DFT results

HSE predicts that the orthorhombic ordered Mg<sub>0.5</sub>Zn<sub>0.5</sub>Te (0 1 0) surface in Pna2<sub>1</sub>, #33 (13.3 Å thick film) has an ionization energy of 6.09 eV.